Computed values

PBEsol on HSE06 geometries gives interstitial C (charge +2; 1.9 Å into the amorphous SiO2 from the interface at the C face (000-1) of 4H-SiC; nearest its centre are C at 0.0 Å, O at 1.3 Å and O at 1.3 Å) in a stack of SiO₂ on 4H-SiC(0001) and (000-1) (remark: atoms' shifts narrowly missed their lab check; one small model of the interface) a defect-induced O 1s BE shift without final-state effects (one atom 1.3 Å from the defect center, lower signed value of the 2 site types there) of 3.71 eV, a defect-induced chemical shift of the oxygen 1s binding energy (initial state, one atom, higher-valued of 2 environments at 1.3 Å from the defect centre) of 3.89 eV, an initial-state Si 2p binding energy shift due to the defect, for a single atom 1.9 Å from the defect centre of 1.06 eV, an initial-state Si 2p binding energy shift due to the defect, for a single atom 2.5 Å from the defect centre of 2.54 eV, an initial-state O 1s binding energy shift due to the defect, for a single atom 2.7 Å from the defect centre of 1.26 eV and an initial-state Si 2p binding energy shift due to the defect, for a single atom 2.8 Å from the defect centre of 1.81 eV.
PBEsol on HSE06 geometries gives a Si dangling bond (backed by two O and one Si) (charge +1; 1.0 Å into the amorphous SiO2 from the interface; nearest its centre are Si at 0.0 Å, O at 1.6 Å and O at 1.6 Å) in a stack of SiO₂ on Si₀.₇₅Ge₀.₂₅(110) biaxially strained to the Si lattice constant (remark: atoms' shifts narrowly missed their lab check; one small model of the interface) an initial-state O 1s binding energy shift due to the defect, for a single atom 3.9 Å from the defect centre of 0.36 eV, a defect-induced O 1s BE shift without final-state effects (one atom 4.1 Å from the defect center, lower signed value of the 2 site types there) of 0.30 eV and a defect-induced chemical shift of the oxygen 1s binding energy (initial state, one atom, higher-valued of 2 environments at 4.1 Å from the defect centre) of 0.57 eV.
PBEsol on r2SCAN geometries predicts that an O vacancy (1.9 Å into the monoclinic HfO2(010) from the electrode's outer plane; nearest its centre are Mo at 2.0 Å, Hf at 2.0 Å and Hf at 2.1 Å) in a stack of Mo(110)/m-HfO₂(010)/Mo(110) stack with 5.6 extra O atoms per nm² (remark: atoms' shifts narrowly missed their lab check; one small model of the interface) has an initial-state O 1s binding energy shift due to the defect, for a single atom 2.9 Å from the defect centre of 0.18 eV, an initial-state O 1s binding energy shift due to the defect, for a single atom 3.0 Å from the defect centre of 0.22 eV, an initial-state O 1s binding energy shift due to the defect, for a single atom 3.1 Å from the defect centre of 0.06 eV, an initial-state O 1s binding energy shift due to the defect, for a single atom 3.2 Å from the defect centre of 0.03 eV, an initial-state Mo 3d binding energy shift due to the defect, for a single atom 3.2 Å from the defect centre of 0.03 eV and an initial-state O 1s binding energy shift due to the defect, for a single atom 3.3 Å from the defect centre of 0.04 eV.
PBEsol on HSE06 geometries predicts that an O vacancy (charge +1; spin moment 1 μB; 5.5 Å into the amorphous HfO2 from the interface; nearest its centre are Hf at 2.1 Å, Hf at 2.2 Å and O at 2.2 Å) in a stack of HfO₂ on SiO₂ (both amorphous) (remark: atoms' shifts narrowly missed their lab check; one small model of the interface) has an initial-state O 1s binding energy shift due to the defect, for a single atom 3.6 Å from the defect centre of 0.26 eV, an initial-state O 1s binding energy shift due to the defect, for a single atom 3.7 Å from the defect centre of 0.21 eV, an initial-state O 1s binding energy shift due to the defect, for a single atom 3.8 Å from the defect centre of 0.33 eV and an initial-state Hf 4f binding energy shift due to the defect, for a single atom 3.8 Å from the defect centre of 0.20 eV.
PBEsol on HSE06 geometries gives interstitial H (charge +1; 0.4 Å into the amorphous HfO2 from the interface; nearest its centre are H at 0.0 Å, O at 1.0 Å and O at 2.2 Å) in a stack of HfO₂ on InGaZnO₄ (both amorphous) (remark: atoms' shifts narrowly missed their lab check; one small model of the interface; includes a wider rearrangement of the stack) an initial-state O 1s binding energy shift due to the defect, for a single atom 2.7 Å from the defect centre of 0.00 eV, a defect-induced Ga 2p BE shift without final-state effects (one atom 3.0 Å from the defect center, lower signed value of the 2 site types there) of 0.07 eV, a defect-induced chemical shift of the gallium 2p binding energy (initial state, one atom, higher-valued of 2 environments at 3.0 Å from the defect centre) of 0.32 eV, an initial-state O 1s binding energy shift due to the defect, for a single atom 3.1 Å from the defect centre of -0.14 eV, an initial-state O 1s binding energy shift due to the defect, for a single atom 3.3 Å from the defect centre of 0.58 eV and a defect-induced Hf 4f core-level binding energy shift (initial-state approximation, mean of 2 atoms at 3.3 Å from the defect centre) of 0.07 eV.
PBEsol on HSE06 geometries predicts that an O vacancy (charge 0; 2.6 Å into the amorphous SiO2 from the interface; nearest its centre are Si at 1.2 Å, Si at 1.5 Å and O at 2.1 Å) in a stack of SiO2 on Si(001) under 1.5% biaxial tension (remark: atoms' shifts narrowly missed their lab check; one small model of the interface) has an initial-state O 1s binding energy shift due to the defect, for a single atom 3.4 Å from the defect centre of 0.05 eV, an initial-state Si 2p binding energy shift due to the defect, for a single atom 3.4 Å from the defect centre of 0.12 eV, an initial-state O 1s binding energy shift due to the defect, for a single atom 3.7 Å from the defect centre of 0.01 eV, an initial-state Si 2p binding energy shift due to the defect, for a single atom 3.8 Å from the defect centre of 0.04 eV, an initial-state O 1s binding energy shift due to the defect, for a single atom 3.8 Å from the defect centre of -0.05 eV and a defect-induced Si 2p core-level binding energy shift (initial-state approximation, mean of 3 atoms at 3.9 Å from the defect centre) of 0.01 eV.
PBEsol on HSE06 geometries predicts that a Ga vacancy with added 2 H (charge -1; 2.0 Å into the amorphous InGaZnO4 from the interface; nearest its centre are H at 1.0 Å, H at 1.1 Å and O at 1.6 Å) in a stack of Al₂O₃ on InGaZnO₄ (both amorphous) (remark: atoms' shifts narrowly missed their lab check; one small model of the interface; includes a wider rearrangement of the stack; a lower structure may be missing) has an initial-state O 1s binding energy shift due to the defect, for a single atom 1.6 Å from the defect centre of 0.42 eV, an initial-state O 1s binding energy shift due to the defect, for a single atom 1.8 Å from the defect centre of 0.32 eV, an initial-state O 1s binding energy shift due to the defect, for a single atom 2.0 Å from the defect centre of -0.83 eV, an initial-state O 1s binding energy shift due to the defect, for a single atom 2.2 Å from the defect centre of -0.76 eV, an initial-state Ga 2p binding energy shift due to the defect, for a single atom 2.5 Å from the defect centre of -0.39 eV and an initial-state Zn 2p binding energy shift due to the defect, for a single atom 2.7 Å from the defect centre of 0.00 eV.
PBEsol on r2SCAN geometries gives Nb on Hf's site (2.9 Å into the monoclinic HfO2(010) from the electrode's outer plane; nearest its centre are Nb at 0.0 Å, O at 1.8 Å and O at 1.9 Å) in a stack of TiN(001)/m-HfO₂(010)/TiN(001) stack with 3.7 extra O atoms per nm² (remark: atoms' shifts narrowly missed their lab check; one small model of the interface) an initial-state O 1s binding energy shift due to the defect, for a single atom 1.8 Å from the defect centre of 0.56 eV, an initial-state O 1s binding energy shift due to the defect, for a single atom 1.9 Å from the defect centre of 0.40 eV, an initial-state O 1s binding energy shift due to the defect, for a single atom 2.0 Å from the defect centre of 0.31 eV, an initial-state O 1s binding energy shift due to the defect, for a single atom 2.1 Å from the defect centre of 0.19 eV, a defect-induced O 1s core-level binding energy shift (initial-state approximation, mean of 2 atoms at 2.2 Å from the defect centre) of 0.04 eV and an initial-state N 1s binding energy shift due to the defect, for a single atom 3.2 Å from the defect centre of -0.06 eV.
PBEsol on HSE06 geometries predicts that interstitial H (charge +1; 4.9 Å into the amorphous Si4O5N2 from the interface; nearest its centre are H at 0.0 Å, N at 1.0 Å and O at 2.0 Å) in a stack of Si4O5N2 on Si(001) (remark: atoms' shifts narrowly missed their lab check; one small model of the interface) has an initial-state O 1s binding energy shift due to the defect, for a single atom 3.3 Å from the defect centre of 1.01 eV, an initial-state N 1s binding energy shift due to the defect, for a single atom 3.4 Å from the defect centre of 0.67 eV, a defect-induced O 1s BE shift without final-state effects (one atom 3.4 Å from the defect center, lower signed value of the 2 site types there) of 0.97 eV and a defect-induced chemical shift of the oxygen 1s binding energy (initial state, one atom, higher-valued of 2 environments at 3.4 Å from the defect centre) of 1.06 eV.
PBEsol on HSE06 geometries predicts that a Si dangling bond (backed by two Si and one O) (charge +1; 1.0 Å into the Si from the Si/SiO2 interface at the channel's lower face; nearest its centre are Si at 0.0 Å, O at 1.6 Å and Si at 2.3 Å) in a stack of Si(001)/SiO₂/HfO₂ structure with aluminum incorporated in the gate dielectric (remark: atoms' shifts narrowly missed their lab check; one small model of the interface) has a defect-induced O 1s core-level binding energy shift (initial-state approximation, mean of 2 atoms at 4.2 Å from the defect centre) of 0.33 eV.
PBEsol on HSE06 geometries predicts that interstitial H (charge +1; 1.9 Å into the amorphous SiO2 from the interface; nearest its centre are H at 0.0 Å, O at 1.0 Å and O at 2.2 Å) in a stack of amorphous Al2O3 on amorphous SiO2 (remark: atoms' shifts narrowly missed their lab check; one small model of the interface) has a defect-induced chemical shift of the oxygen 1s binding energy (initial state, one atom, higher-valued of 2 environments at 3.0 Å from the defect centre) of 0.77 eV, an initial-state O 1s binding energy shift due to the defect, for a single atom 3.1 Å from the defect centre of 0.67 eV, an initial-state Si 2p binding energy shift due to the defect, for a single atom 3.1 Å from the defect centre of 0.85 eV, an initial-state O 1s binding energy shift due to the defect, for a single atom 3.3 Å from the defect centre of 0.10 eV, an initial-state O 1s binding energy shift due to the defect, for a single atom 3.4 Å from the defect centre of 0.88 eV and an initial-state Si 2p binding energy shift due to the defect, for a single atom 3.5 Å from the defect centre of 0.77 eV.
PBEsol on HSE06 geometries predicts that an O vacancy with added H (charge +3; 1.8 Å into the amorphous InGaZnO4 from the interface; nearest its centre are H at 0.0 Å, O at 1.0 Å and O at 1.8 Å) in a stack of amorphous SiO2 on amorphous InGaZnO4 (remark: atoms' shifts narrowly missed their lab check; one small model of the interface; includes a wider rearrangement of the stack; atoms move off their sites; the passivant doesn't stay bonded at the defect) has an initial-state O 1s binding energy shift due to the defect, for a single atom 3.5 Å from the defect centre of 1.26 eV, an initial-state Ga 2p binding energy shift due to the defect, for a single atom 3.6 Å from the defect centre of 0.54 eV, a defect-induced O 1s BE shift without final-state effects (one atom 3.6 Å from the defect center, lower signed value of the 2 site types there) of 0.41 eV and a defect-induced chemical shift of the oxygen 1s binding energy (initial state, one atom, higher-valued of 2 environments at 3.6 Å from the defect centre) of 1.20 eV.